Computed values

ZnO (hexagonal, P63mc) with 6.25% I occupancy on the O site (2.6×10²¹ cm⁻³) (regularly spaced neutral dopants, constrained to the pristine r2SCAN cell, no SO coupling) was studied in TASK on r²SCAN geometries (remark: not checked against measurements; the mass is rough, as the band is strongly mixed), where its folding-corrected band slope dE/dk at the Fermi surface relative to the undoped band's equals 0.95.

Within TASK on r²SCAN geometries, F-43m InP containing 7.3×10²⁰ cm⁻³ of Mg_In defects (3.7% of In sites) (periodic doping, neutral charge state, lattice vectors held at pristine r2SCAN+rVV10 values, SOC off) (remark: not checked against measurements) is found to have a folding-corrected band slope dE/dk at the Fermi surface relative to the undoped band's of 0.95, a band-unfolding weight on the Fermi surface of 98 %, a magnesium admixture in the band at the Fermi energy of 0.4 % and a Fermi-surface band character from the original atom on the dopant site, before substitution of 0.9 %.

Within LAK on r²SCAN geometries, 4H-SiC (P63mc) with B on 6.25% of the Si sites (3.0×10²¹ cm⁻³) (periodic array of neutral dopants, site beside 4 C (hexagonal), at the undoped r2SCAN lattice, site symmetry 3m, no spin-orbit coupling) (remark: not checked against measurements; another form is close in energy, and other methods may prefer it) is found to have a folding-corrected band slope dE/dk at the Fermi surface relative to the undoped band's of 0.98, a band-unfolding weight on the Fermi surface of 81 %, a boron admixture in the band at the Fermi energy of 4.3 % and a Fermi-surface band character from the original atom on the dopant site, before substitution of 1.8 %.

Within HSE06 on r²SCAN geometries, Tl-substituted Si (Fd-3m, dopant site fraction 3.12%, dopant density 1.5×10²¹ cm⁻³) (regularly spaced neutral dopants, constrained to the pristine r2SCAN cell, no SO coupling) (remark: not checked against measurements; the mass is rough, as the band is strongly mixed) is found to have a folding-corrected band slope dE/dk at the Fermi surface relative to the undoped band's of 1.01.

Within LAK on r²SCAN geometries, diamond-structure Si (Fd-3m) in which Ga replaces 0.781% of the atoms (N_Ga = 3.9×10²⁰ cm⁻³) (regularly spaced neutral dopants, constrained to the pristine r2SCAN cell, no SO coupling) (remark: not checked against measurements) is found to have a folding-corrected band slope dE/dk at the Fermi surface relative to the undoped band's of 0.95, a band-unfolding weight on the Fermi surface of 87 %, a gallium admixture in the band at the Fermi energy of 5.3 % and a Fermi-surface band character from the original atom on the dopant site, before substitution of 0.8 %.

Within HSE06 on r²SCAN geometries, the P-4m2 phase of Si3Ge with boron substituted for 6.25% of its germanium atoms (7.5×10²⁰ dopants per cm³) (ordered alloy supercell, periodic charge-neutral doping, pristine r2SCAN lattice constants, SOC not included) (remark: not checked against measurements) is found to have a folding-corrected band slope dE/dk at the Fermi surface relative to the undoped band's of 1.01, a band-unfolding weight on the Fermi surface of 98 %, a boron admixture in the band at the Fermi energy of 1.8 % and a Fermi-surface band character from the original atom on the dopant site, before substitution of 2.1 %.

diamond-structure Ge (Fd-3m) in which Sb replaces 0.463% of the atoms (N_Sb = 2.0×10²⁰ cm⁻³) (periodic dopants in the neutral charge state, undoped r2SCAN lattice vectors, spin-orbit effects omitted, bottom of the conduction band taken at L) was studied in LAK on r²SCAN geometries (remark: not checked against measurements), where its folding-corrected band slope dE/dk at the Fermi surface relative to the undoped band's equals 1, its band-unfolding weight on the Fermi surface equals 99 %, its antimony admixture in the band at the Fermi energy equals 1.3 % and its Fermi-surface band character from the original atom on the dopant site, before substitution equals 0.5 %.

Within TASK on r²SCAN geometries, F-43m InAs containing 2.8×10²⁰ cm⁻³ of Cd_In defects (1.56% of In sites) (periodic doping, neutral charge state, lattice vectors held at pristine r2SCAN+rVV10 values, SOC off) (remark: not checked against measurements) is found to have a folding-corrected band slope dE/dk at the Fermi surface relative to the undoped band's of 0.97, a band-unfolding weight on the Fermi surface of 94 %, a cadmium admixture in the band at the Fermi energy of 1.7 % and a Fermi-surface band character from the original atom on the dopant site, before substitution of 0.4 %.

Within r²SCAN on r²SCAN+rVV10 geometries, 2H-WS2 (P63/mmc) with V on 2% of the W sites (3.7×10²⁰ cm⁻³) (bulk layered crystal, periodic array of neutral dopants, at the undoped r2SCAN+rVV10 lattice, no spin-orbit coupling) (remark: not checked against measurements) is found to have a folding-corrected band slope dE/dk at the Fermi surface relative to the undoped band's of 0.97, a band-unfolding weight on the Fermi surface of 86 %, a vanadium admixture in the band at the Fermi energy of 8.2 % and a Fermi-surface band character from the original atom on the dopant site, before substitution of 1.3 %.

Within HSE06 on r²SCAN geometries, SnO2 (tetragonal, P42/mnm) with 6.25% Sb occupancy of the Sn site (1.7×10²¹ cm⁻³) (regularly spaced neutral dopants, constrained to the pristine r2SCAN cell, no SO coupling) (remark: not checked against measurements) is found to have a folding-corrected band slope dE/dk at the Fermi surface relative to the undoped band's of 1.03, a band-unfolding weight on the Fermi surface of 91 %, an antimony admixture in the band at the Fermi energy of 11 % and a Fermi-surface band character from the original atom on the dopant site, before substitution of 3.3 %.

diamond-structure Si (Fd-3m) in which Te replaces 1.85% of the atoms (N_Te = 9.2×10²⁰ cm⁻³) (regularly spaced neutral dopants, constrained to the pristine r2SCAN cell, no SO coupling) was studied in TASK on r²SCAN geometries (remark: not checked against measurements; the mass is rough, as the band is strongly mixed), where its folding-corrected band slope dE/dk at the Fermi surface relative to the undoped band's equals 0.87.

SnO2 (tetragonal, P42/mnm) with 2.08% Cl occupancy of the O site (1.1×10²¹ cm⁻³) (neutral dopant superlattice, r2SCAN cell parameters of the undoped host, mm2 (C_2v) symmetry at the dopant, SOC excluded) was studied in TASK on r²SCAN geometries (remark: not checked against measurements; another form is close in energy, and other methods may prefer it), where its folding-corrected band slope dE/dk at the Fermi surface relative to the undoped band's equals 1, its band-unfolding weight on the Fermi surface equals 96 %, its chlorine admixture in the band at the Fermi energy equals 1.5 % and its Fermi-surface band character from the original atom on the dopant site, before substitution equals 0.9 %.